Simulation summary

Q: What does rev-vdW-DF2 give for P substituting for Te in TiSeTe in P-6m2 (1 in 8)?
A: The substitution energy is 0.45 eV.

Task: estimate the DFT-r2SCAN result for Ga substituting for In (6-fold site) in Ni2In3 in P-3m1 (1 in 18) (remark: doubtful: it includes the strain energy of another functional's geometry).
Answer: substitution energy -0.25 eV

Q: What does PET-MAD-S 1.6 (machine-learned potential) give for a substitutional Sc impurity at the Zr site in tetragonal BaZrAg2Sb4 in P4mm (1 of 4 replaced)?
A: The substitution energy is -0.48 eV.

Task: estimate the r2SCAN+rVV10 result for a substitutional Cu impurity at the Ir site in rhombohedral IrCo3Si4 in R3 (1 of 4 replaced).
Answer: substitution energy 1.56 eV